Calculated properties

We ran r2SCAN+rVV10 on a surface Ir atom (bonded to 9 Ir, and to Cl of the adsorbate; 1.2 Å below the adsorbate-free surface's top heavy atom; one of 3 alike) beside reacted SiCl4 (split into Cl3Si (on Ir and O) and Cl (on Ir)) on p(2×2)-O/Ir(111) (0.25 ML, fcc hollow) (at a coverage of 0.98/nm²) (remark: other products may be lower) and found that its shortest bond length Ir-Ir is 2.67 Å, its longest bond length Ir-Ir is 2.78 Å and its bond length Ir-Cl (to the adsorbate) is 2.44 Å.